At the PBEsol+SOC level, MnPt [P4/mmm, #123] shows a net spin moment of 0.00 μ_B/atom. At the hybrid DFT (HSE06) level, InCrTe4 [P2/m, #10] (-4.5% [010] uniaxial strain, lateral dimensions fixed) shows a net spin moment of 0.00 μ_B/atom. According to DFT (r2SCAN), TiCs3F6 [I4/mmm, #139] has a net spin moment of 0.10 μ_B/atom. According to DFT (LDA), TiCo7 [Fm-3m] (-2.25% biaxial strain in the (001) plane) has a net spin moment of 0.93 μ_B/atom.